DFT results

rev-vdW-DF2 predicts that HfSnS2Se2 (space group P2/m) has a formation energy per atom of -0.94 eV per atom.